Calculations on Pd5PbSi (P4/mmm) with DFT (r2SCAN) yield an average partial charge on palladium by Bader partitioning of -0.32 e, an average partial charge on lead by Bader partitioning of 0.61 e and an average partial charge on silicon by Bader partitioning of 0.96 e. Calculations on La5PtGe2 (Pbam) with DFT (r2SCAN) yield an average partial charge on lanthanum by Bader partitioning of 1.22 e, an average partial charge on platinum by Bader partitioning of -2.22 e and an average partial charge on germanium by Bader partitioning of -1.94 e. With r2SCAN+rVV10, we obtain for C8H24Cl4N2Pd (P42/mnm) an average partial charge on nitrogen by Bader partitioning of -1.06 e, an average partial charge on hydrogen by Bader partitioning of 0.08 e, an average partial charge on palladium by Bader partitioning of 0.63 e, an average partial charge on carbon by Bader partitioning of 0.23 e and an average partial charge on chlorine by Bader partitioning of -0.58 e. With DFT (r2SCAN), we obtain for RbPdIO6 (P312) an average partial charge on rubidium by Bader partitioning of 0.92 e, an average partial charge on palladium by Bader partitioning of 1.52 e, an average partial charge on iodine by Bader partitioning of 3.52 e and an average partial charge on oxygen by Bader partitioning of -0.99 e. With DFT (r2SCAN), we obtain for Ba7Ru4O15Br2 (R-3m) an average partial charge on barium by Bader partitioning of 1.60 e, an average partial charge on ruthenium by Bader partitioning of 1.90 e, an average partial charge on oxygen by Bader partitioning of -1.15 e and an average partial charge on bromine by Bader partitioning of -0.82 e. Calculations on Fr2RbCrF6 (Fm-3m) with r2SCAN+U yield an average partial charge on francium by Bader partitioning of 0.94 e, an average partial charge on rubidium by Bader partitioning of 0.90 e, an average partial charge on chromium by Bader partitioning of 2.05 e and an average partial charge on fluorine by Bader partitioning of -0.80 e. Calculations on V6PtSn (Pm-3) with DFT (r2SCAN) yield an average partial charge on vanadium by Bader partitioning of 0.59 e, an average partial charge on platinum by Bader partitioning of -2.25 e and an average partial charge on tin by Bader partitioning of -1.29 e. With DFT (r2SCAN), we obtain for BaSr5Ag6 (Cmmm) an average partial charge on barium by Bader partitioning of 1.09 e, an average partial charge on strontium by Bader partitioning of 1.29 e and an average partial charge on silver by Bader partitioning of -1.26 e. Calculations on NbRhIn (Immm) with DFT (r2SCAN) yield an average partial charge on niobium by Bader partitioning of 0.83 e, an average partial charge on rhodium by Bader partitioning of -0.96 e and an average partial charge on indium by Bader partitioning of 0.13 e. Calculations on RbBi2Br7 (P-1) with r2SCAN+rVV10 yield an average partial charge on rubidium by Bader partitioning of 0.89 e, an average partial charge on bismuth by Bader partitioning of 1.50 e and an average partial charge on bromine by Bader partitioning of -0.56 e. Calculations on γ-brass Ir2Zn11 with DFT (r2SCAN) yield an average partial charge on iridium by Bader partitioning of -1.25 e and an average partial charge on zinc by Bader partitioning of 0.23 e. Calculations on Fe2ScCl8 (Cm) with r2SCAN+U+rVV10 yield an average partial charge on iron by Bader partitioning of 1.46 e, an average partial charge on scandium by Bader partitioning of 2.00 e and an average partial charge on chlorine by Bader partitioning of -0.61 e.